DFT results

| compound | case | theory | remark | EB(Mo 3d5/2) (EF = 0, calibrated to one experimental line) [eV] | XPS chemical shift of Mo 3d5/2 from the substrate component [eV] | Mo 3d5/2 CLS in the initial-state approximation, relative to the substrate peak [eV] | final-state contribution to the Mo 3d5/2 core-level shift relative to the substrate peak [eV] |
|---|---|---|---|---|---|---|---|
| clean Mo(110) | surface Mo atom (bonded to 10 Mo, and to C and Mo of the adsorbate; 0.1 Å above the adsorbate-free surface's top heavy atom) beside intact adsorbed Mo(C6H6)2, θ = 0.89 nm⁻² | r²SCAN ΔSCF on r²SCAN+rVV10 geometries | its lab check passed, but had no case like this; partly dissociated, with a bond stretched by over 18%; at best metastable, as a reacted form is lower | 227.87 | -0.02 | 0.06 | -0.08 |